DFT results

tetragonal ordered Hg0.75Zn0.25Te (I-42m), start: HSE06; GW (G0W0 from HSE06); calculated band gap 0.60 eV
monoclinic ordered Ga0.5Al0.5Te (Cm); an optimally tuned hybrid with spin-orbit coupling; calculated band gap 2.19 eV
monoclinic Cu2NiO4 (C2/c); r²SCAN+U+rVV10; calculated band gap 0.57 eV
orthorhombic K3WAsSe3 (Pnma); r²SCANh; calculated band gap 2.01 eV